PBEsol on r2SCAN+rVV10 geometries predicts that an unsupported 6-cation-layer Hf₀.₅Zr₀.₅O₂ (010) slab cleaved from the monoclinic P21/c phase (ordered in alternate Hf and Zr planes, 2×1 simulation cell, zero adsorbate coverage) (remark: not checked against measurements) has a surface energy per unit area (mean of both faces) of 1.4 J/m^2, an energy difference E − Em (m: bulk monoclinic P21/c phase) of 385.7 meV per cation and an absolute vacuum-level difference between the two surfaces of 0.02 eV.
PBEsol on r2SCAN+rVV10 geometries gives an unsupported 8-cation-layer HfO₂ (011) slab cleaved from the monoclinic P21/c phase (pristine surface, (2×1) cell) (remark: not checked against measurements) a surface energy per unit area (mean of both faces) of 1.6 J/m^2, an energy difference E − Em (m: bulk monoclinic P21/c phase) of 475.2 meV per cation and an absolute vacuum-level difference between the two surfaces of 0.00 eV.
r2SCAN on r2SCAN+rVV10 geometries gives an unsupported (101) nanosheet comprising 5 cationic layers of t-ZrO₂ (P42/nmc) (orientation given for a 3.6 × 3.6 × 5.2 Å bulk cell, each surface carrying 5 adsorbed H₂O per 45 Å²) (remark: the same calculation in r2SCAN+rVV10 missed its lab check) a surface energy per unit area (mean of both faces, relative to the crystal and free H2O at 0 K) of -0.6 J/m^2 and a [E(slab + n H₂O) − E(bare slab) − n E(H₂O)]/n of -1.016 eV.